DFT results

formula, symmetry, case, method, result
InGaAlN3, "P3m1, #156", under 2.5 GPa, HSE06, "theoretical direct gap E_g,dir 2.000 eV"
Au4Li, "I4/mmm, #139", -, LDA, mean density of states in a window of roughly ±0.2 eV centred on E_F 0.283 states/eV per atom
Ru2Pt, "P-62m, #189", constrained to the Ru2Ni lattice, HSE06, theoretical E_gap 0.00 eV
Sr3In2O5Se, P4/mmm, -, mTASK, "theoretical direct gap E_g,dir 2.222 eV"